Calculated properties

According to r2SCAN+rVV10, the reaction Ga(CH3)3(g) → Ga(CH3)2* + CH3* (dissociative adsorption; Ga(CH3)2 goes to the N atom and CH3 to the Ga atom) at two bonded surface atoms (bare Ga and bare N) on clean (10-10) surface of GaN (1.32 nm² supercell) has a length of the new Ga-N bond in the product of 1.91 Å and a length of the new C-Ga bond in the product of 1.97 Å.